First-principles data

| formula | symmetry | system | functional | remark | result |
|---|---|---|---|---|---|
| CH2CCH* → CH2CC* + H* on the N-terminated ε-TaN(10-11) surface | - | - | optB88-vdW//rev-vdW-DF2 | the same calculation in rev-vdW-DF2 missed its lab check | E_TS − E_IS, with the adsorbed reactant as initial state 1.05 eV |
| hydroxylated bixbyite Y2O3(111), with 3.1 bridging OH per nm², after replacing 0.5 OH per nm² by Cl | - | 1.94 nm² cell | r²SCAN+rVV10 | - | number of broken back bonds per cell 0.0 |
| the reaction SiH3* → SiH2* + H* on Si-terminated Mo5Si3(110) | - | - | rev-vdW-DF2 | not checked against measurements | ΔE_r (each adsorbed species calculated separately) 0.00 eV |
| amorphous Si2N2O slab bearing NH2 (1.7 nm⁻²), OH (3.4 nm⁻²) and NH (3.4 nm⁻²) | - | reaction O-H* + BCl3 → O-BCl2* + HCl, simulation cell cross-section 1.18 nm² | r²SCAN+rVV10 | this method missed its lab check on barriers; a lower path may exist; a proton moves first, over the path's highest saddle; includes a surface proton's move; its edge-sharing tetrahedra may be unusually reactive; one patch of a glass that a learned potential made; the slab has a lower form | activation barrier relative to the adsorbed state 0.25 eV |
| polar orthorhombic (Pca21) Hf0.5Zr0.5O2 with La on 3.12% of the cation sites, Y on 3.12% of the cation sites and compensating vacancies on 1.56% of the O sites | - | stress-free, one quasi-random Hf15Zr15LaYO63 cell | HSE06 | - | mean static dielectric constant at fixed strain 23.2; κ along the long axis a (static, fixed strain) 20.4; strain-clamped static dielectric constant ε_bb 24.3; polar-axis (c) static dielectric constant, strain-clamped 25.0 |
| gas-phase reaction InMe2(iBu) → InHMe2 + Me2C=CH2 | - | - | CCSD(T)//PBE0-D3(BJ) | not checked against measurements | reaction enthalpy at 298 K 87.6 kJ/mol |
| gas-phase ion-pair formation e⁻ + AlEtCl → AlCl⁻ + C2H5⁺ + e⁻ | - | - | CCSD(T)//ωB97X-D3(BJ) | not checked against measurements | thermodynamic energy threshold E_thr at 0 K 9.15 eV |
| homogeneous gas-phase silylation step Ga(CH3)3 + SiH2Cl2 → Ga(SiHCl2)(CH3)2 + CH4 | - | - | PBE0-D3(BJ)//ωB97X-D3(BJ) | not checked against measurements | enthalpy of reaction at 298 K -38.2 kJ/mol |
| N dangling bond (back-bonded to two Si atoms) with added H near the Si4O5N2/Si(001) interface | - | within non-crystalline Si4O5N2, 3.7 Å from interface no. 2 | HISS | one site in one model; shallow levels aren't counted; a lower structure may be missing | stable charge state throughout the Si band gap 0.00 e |
| zinc-blende BP | F-43m | interstitial Ru | HSE06 | - | nearest-neighbor Ru-B distance (charge state +1) 1.97 Å; nearest-neighbor Ru-B distance (charge state 0) 2.09 Å; nearest-neighbor Ru-B distance (charge state -1) 2.09 Å |
| the reaction RhCp(CO)2* → RhCp(CO)* + CO* on Rh(111) precovered with 1.3 (Cp) per nm² | - | 1.57 nm² cell | harmonic transition-state theory on r²SCAN+rVV10//rev-vdW-DF2 | the same calculation in rev-vdW-DF2 missed its lab check on clean surfaces' barriers; the slab's lower magnetic state isn't used; may be too fast, as any rise to the separated fragments isn't counted | log10 of the reactive uptake coefficient at 300 °C, excluding site blocking by the layer 0.0 |
| one Ir atom on free-standing monolayer 1H-MoSe2 with two neighbouring empty Se columns | - | where it lands, in a periodic sheet of 77 atoms | r²SCAN+rVV10 | - | E_HOMO vs. vacuum level on the side with the atom -5.25 eV; lowest unoccupied level relative to vacuum on the atom side -4.84 eV |
| MoO2Cl2-adsorbed hydroxylated m-ZrO2 (-111) surface, 4.5 bridging OH groups/nm² | - | molecular adsorbate, areal density 0.75 nm⁻² | RPBE-D3//r²SCAN+rVV10 | not checked against measurements; a bond of the surface opens | binding energy to the surface (negative if bound) -1.93 eV |
| substitutional N at the O site in a-InGaZnO with In:Ga:Zn = 2:1:2 | - | O site with d(O–Zn) = 1.97 Å and d(O–In) = 2.04, 2.09 Å in the defect-free cell | DD-PBE0 | a learned potential made the glass; not checked against measurements, and a related check on crystals missed; a single hole may be bound too weakly; one site in one model | correlation energy U including structural relaxation 0.80 eV |
| a-HfO2 (6.7 OH/nm²) | - | tetrakis(dimethylamido)hafnium adsorbed on a full inhibitor layer of pivalic acid (bound by tBuCOOH + OH* → C5H9O2* + H2O; 3.3 per nm²), less one molecule per cell,, supercell area 1.19 nm², p_gas = 10 Pa | transition-state theory on optB88-vdW//r²SCAN+rVV10 | not checked against measurements; one patch of a glass that a learned potential made; with estimated vibrations | lg θ_eq for molecular adsorption at 250 °C, with no reactions considered -3.0 |
| added chlorine atom in amorphous WN | - | in one cell, at the highest saddle of the easiest endless path, with nearby atoms W 2.18, N 2.28, W 2.41, W 2.68 Å away | r2SCAN | a learned potential made the glass | QTAIM charge on Cl -0.61 e; approximate partial volume of Cl 21.8 Å^3; max. displacement u_max of the host atoms (reached by N) 1.60 Å |
| Ge | Fd-3m | (111) intrinsic stacking fault, 3% tensile strain normal to the plane, including the work done against the constant normal stress, periodic repeat of 47 Å | HSE06 on r²SCAN geometries | not checked against measurements; the cell has little or no gap; a shift away from the gap comes only from the repetition | theoretical band-gap shrinkage 0.023 eV; ΔE_v relative to the perfect crystal 0.032 eV; conduction-band-edge shift with respect to the defect-free crystal, ΔE_CBM 0.009 eV |
| amorphous InGaZnO4 | - | In atom (bonded to 4 O; 3.09 Å from the defect) at interstitial H (charge +1; as a hydroxyl; nearest metals Ga at 2.5 Å, In at 2.7 Å, In at 2.8 Å, Ga at 3.1 Å and In at 3.1 Å) | r2SCAN | not checked against measurements; a learned potential made the glass; without the cell's charged background, about 0.2 eV higher per unit of positive charge; with the core hole its sign may differ | initial-state In 1s binding energy relative to the average for indium in the defect-free film 0.73 eV; initial-state In 1s core-level shift (CLS) from the same atom's binding energy in the pristine structure 0.13 eV |
| a free-standing (101) film of 6 cation layers cut from rutile (P42/mnm) TiO2 | - | at +2% biaxial strain, bare | r²SCAN+rVV10 | this method missed its lab check | deviation of the cation interplanar spacing d_1,2 from its bulk value (planes indexed from the surface, averaged over the two film surfaces) -5.5 %; deviation of the cation interplanar spacing d_2,3 from its bulk value (planes indexed from the surface, averaged over the two film surfaces) 3.0 %; deviation of the cation interplanar spacing d_3,4 from its bulk value (planes indexed from the surface, averaged over the two film surfaces) -1.1 % |
| beta-Ga2O3 | C2/m | N replacing O, 3-fold O site with 2 tetrahedral Ga neighbors, q = -1 | PBEsol | - | N self-force constant along the softest principal axis 3.7 eV/Å²; middle eigenvalue of the on-site force-constant matrix of N 31.7 eV/Å²; on-site spring constant k_max of nitrogen in the direction of greatest stiffness 33.2 eV/Å² |
| clean Ru(0001) surface | - | reaction HfCp2Cl2 → Hf(C5H5)2Cl* + Cl* (HfCp2Cl2 = dichlorobis(cyclopentadienyl)hafnium) at a full inhibitor layer of (dimethylamino)trimethylsilane (bound by SiMe3(NMe2) → SiC5H14N* + ½ H2; 1.9 per nm²), less one molecule per cell,, supercell area 1.57 nm², p_gas = 10 Pa | transition-state theory on r²SCAN+rVV10 | not checked against measurements; from a constrained structure, not a true saddle; with estimated vibrations | Arrhenius activation energy of the reaction from the adsorbed state at 250 °C 0.59 eV; log₁₀ of the Arrhenius prefactor for the surface reaction starting from the adsorbed state, in s⁻¹, at 250 °C 13.1; common logarithm of the forward reaction rate coefficient (per second, from the adsorbed state) at 250 °C 7.5; log10 of the reverse rate constant in s⁻¹ at 250 °C 6.2; base-10 logarithm of the per-site forward rate in s⁻¹ at 250 °C, assuming no reverse reaction 4.1 |
| dissociation of adsorbed Ru(OH) into RuO* and H* on Al-terminated RuAl(100) | - | - | optB88-vdW//rev-vdW-DF2 | this method puts whole depositions too far uphill | ΔE_r (each adsorbed species calculated separately) -0.09 eV |
| reactant complex of the gas-phase ligand exchange Ru(C2H5)Cp(CO)2 + AlCl3 → Ru(C2H5)Cl(CO)2 + AlCpCl2 | - | spin multiplicity 1 | PW6B95-D3(BJ)//ωB97X-D3(BJ) | not checked against measurements | enthalpy relative to the separated reactants at 298 K -59.3 kJ/mol |
| atomic S/Mo(110), clean surface | - | 0.89 adsorbates per nm² | r²SCAN+rVV10 | this method missed its lab check | binding energy to the surface (negative if bound) -6.49 eV |